First-principles data

Formula & Case & Method & Remark & E − E$_{polar}$ [meV per 4-atom cell] \\
\hline
monolayer GeSe (SnS type) & biaxial strain ε = +2%, zero polar displacement, lattice fixed to that of the polar phase & r²SCAN & not checked against measurements & 836.08 \\
monolayer GeS (SnS type) & at -2% biaxial strain, in a form with the polar displacement turned along the zigzag axis, on the polar form's lattice & r²SCAN & not checked against measurements; the gap closes away from the polar form, so it's sensitive to the k-mesh & 900.72 \\
monolayer SnTe (SnS type) & biaxial strain ε = -2%, zero polar displacement, lattice fixed to that of the polar phase & DFT-LDA & not checked against measurements; it has no polar well & 0.00 \\
1L-SnS (SnS-type) & biaxial strain ε = -2%, zero polar displacement, lattice fixed to that of the polar phase & r²SCAN+rVV10 & not checked against measurements & 77.72 \\
monolayer SnSe (SnS type) & at +4% strain along the zigzag axis with the other axis held, in a form with the polar displacement turned along the zigzag axis, on the polar form's lattice & r²SCAN+rVV10 & not checked against measurements & 44.31 \\